First-principles data

formula & functional & remark & refractive index at a wavelength of 1550 nm \\
\hline
amorphous Ge31Ga11Se48Te10 & r2SCAN with HSE06's shift & a learned potential made the glass & 2.993 \\
Si$_{23}$Sb$_{5}$Te$_{10}$S$_{62}$ glass (at.%) & r2SCAN with HSE06's shift & a learned potential made the glass & 2.161 \\
Sn$_{14}$Ge$_{17}$Se$_{69}$ glass (at.%) & r2SCAN with HSE06's shift & a learned potential made the glass & 2.666 \\
Ge$_{12}$Sb$_{19}$Te$_{69}$ glass (at.%) & r2SCAN with HSE06's shift & a learned potential made the glass & 4.834 \\
Sb$_{53}$Te$_{22}$Se$_{7}$S$_{18}$ glass (at.%) & r2SCAN with HSE06's shift & a learned potential made the glass & 4.634 \\
Ge$_{15}$Se$_{85}$ glass (at.%) & r2SCAN with HSE06's shift & a learned potential made the glass & 2.572 \\
Ge$_{28}$Se$_{62}$S$_{10}$ glass (at.%) & r2SCAN with HSE06's shift & a learned potential made the glass & 2.328 \\
amorphous Ge14Te34Se30S22 & r2SCAN with HSE06's shift & a learned potential made the glass & 3.126 \\
Ge$_{47}$Sb$_{15}$Se$_{38}$ glass (at.%) & r2SCAN with HSE06's shift & a learned potential made the glass & 4.085 \\
Ge$_{24}$Sb$_{38}$Se$_{38}$ glass (at.%) & r2SCAN with HSE06's shift & a learned potential made the glass & 4.429 \\
amorphous Sb27Ge14Te59 & r2SCAN with HSE06's shift & a learned potential made the glass & 4.994 \\
Ge$_{26}$Te$_{9}$Se$_{65}$ glass (at.%) & r2SCAN with HSE06's shift & a learned potential made the glass & 2.583 \\
Ge$_{38}$Sb$_{11}$Se$_{51}$ glass (at.%) & r2SCAN with HSE06's shift & a learned potential made the glass & 3.409 \\
Ge$_{28}$Te$_{17}$Se$_{55}$ glass (at.%) & r2SCAN with HSE06's shift & a learned potential made the glass & 2.739 \\
Ge$_{17}$As$_{28}$Se$_{55}$ glass (at.%) & r2SCAN with HSE06's shift & a learned potential made the glass & 2.799 \\
Ge$_{30}$Si$_{11}$Te$_{51}$S$_{8}$ glass (at.%) & r2SCAN with HSE06's shift & a learned potential made the glass & 3.835 \\
Ge$_{13}$Si$_{27}$Te$_{60}$ glass (at.%) & r2SCAN with HSE06's shift & a learned potential made the glass & 3.214 \\
Ge$_{32}$Sb$_{27}$Te$_{41}$ glass (at.%) & r2SCAN with HSE06's shift & a learned potential made the glass & 5.070 \\
Ge$_{37}$Sb$_{24}$S$_{39}$ glass (at.%) & r2SCAN with HSE06's shift & a learned potential made the glass & 4.237 \\
Ge$_{29}$Si$_{30}$Se$_{22}$S$_{19}$ glass (at.%) & r2SCAN with HSE06's shift & a learned potential made the glass & 3.146 \\
amorphous Ge35Sb25Te40 & r2SCAN with HSE06's shift & a learned potential made the glass & 5.078 \\
Ge$_{31}$Sb$_{27}$Te$_{25}$S$_{17}$ glass (at.%) & r2SCAN with HSE06's shift & a learned potential made the glass & 4.690 \\
amorphous As15Ge12Se63Te10 & r2SCAN with HSE06's shift & a learned potential made the glass & 2.756 \\
Ge$_{20}$Si$_{16}$Sb$_{7}$Se$_{57}$ glass (at.%) & r2SCAN with HSE06's shift & a learned potential made the glass & 2.752 \\